Simulation summary

thermal ALD of Ru on Ru(0001) from Ru(hfac)2(CO)2, then AlH3(N(CH3)3) (doses: 10 Pa for 2 s then 100 Pa for 10 s, with 5 s purges, hfac: hexafluoroacetylacetonate) was studied in a mean-field microkinetic model on rev-vdW-DF2 (worse than guessing on published processes) (remark: this model missed its lab check; the model has no sink for the precursor's carbon, so any that stays limits growth; by-products leave only because the model's crowding weakens their binding; the cycles deposit an excess of the co-reactant's metal, with solid AlF3 favoured; the co-reactant alone keeps depositing its own metal), where its net Ru gain per ALD cycle at a substrate temperature of 100 °C equals 0.00 atoms/nm².